r²SCAN on HSE06 geometries predicts that the H$_{i}$–V$_{P}$ center in zinc-blende GaP (charge -1, spin 1/2, about Cs symmetry, nucleus: P with 4 Ga at 2.35 to 2.40 Å, 2.4 Å from the atom with the most spin) (remark: the isotropic part lacks core polarization) has an isotropic ³¹P hyperfine coupling a of 207 MHz and an axial ³¹P hyperfine coupling b (A∥ = a + 2b) of 19.2 MHz.